According to r2SCAN+rVV10, an inhibitor layer of (dimethylamino)dimethyl(octyl)silane (bound by SiMe2(nOct)(NMe2) → SiC12H28N* + ½ H2) on bare Ru(0001) (1.57 nm² cell, 0.6 molecules per nm²) has a fraction of the surface covered by the molecules' van der Waals spheres of 0.50, a diameter of the widest opening of 6.8 Å and a mean height of the molecules' top atoms above the surface of 5.4 Å.